Simulation summary

When Ca7Bi3N2 (I4/mmm) is calculated with r2SCAN+rVV10, the Im ε_inter at ħω = 0.5 eV is 13, the Im ε_inter at ħω = 0.75 eV is 11, the Im ε_inter at ħω = 1 eV is 6.3, the Im ε_inter at ħω = 1.25 eV is 3.6, the Im ε_inter at ħω = 1.5 eV is 1.2 and the Im ε_inter at ħω = 2 eV is 0.51.